Calculations on RbAcSn2Cl8 [P-1] with r2SCAN+rVV10 yield an electric field gradient (EFG) Vzz at rubidium nuclei of 4.05 ×10²¹ V/m², a quadrupole asymmetry parameter for rubidium of 0.90, a Rb quadrupolar coupling constant CQ (absolute value) of 13.1 MHz, a highest Rb NQR frequency of 7.37 MHz, an electric field gradient (EFG) Vzz at actinium nuclei of 28.1 ×10²¹ V/m² and a quadrupole asymmetry parameter for actinium of 0.92. Calculations on Ni4GeSi [Pnma] with DFT-r2SCAN yield an electric field gradient (EFG) Vzz at germanium nuclei of 9.03 ×10²¹ V/m², a quadrupole asymmetry parameter for germanium of 0.38, a Ge quadrupolar coupling constant CQ (absolute value) of 42.8 MHz, a highest Ge NQR frequency of 7.05 MHz, an electric field gradient (EFG) Vzz at silicon nuclei of 0.94 ×10²¹ V/m² and a quadrupole asymmetry parameter for silicon of 0.93. Calculations on Ba2SrV2O8 [R-3m] with DFT-r2SCAN yield an electric field gradient (EFG) Vzz at barium nuclei of -14.4 ×10²¹ V/m², a quadrupole asymmetry parameter for barium of 0.00, a Ba quadrupolar coupling constant CQ (absolute value) of 82.2 MHz, a highest Ba NQR frequency of 41.1 MHz, an electric field gradient (EFG) Vzz at strontium nuclei of -10.9 ×10²¹ V/m² and a quadrupole asymmetry parameter for strontium of 0.00. Calculations on Sc2ReB6 [Pbam] with DFT-r2SCAN yield an electric field gradient (EFG) Vzz at rhenium nuclei of 10.2 ×10²¹ V/m², a quadrupole asymmetry parameter for rhenium of 0.17, a Re quadrupolar coupling constant CQ (absolute value) of 478 MHz and a highest Re NQR frequency of 143 MHz.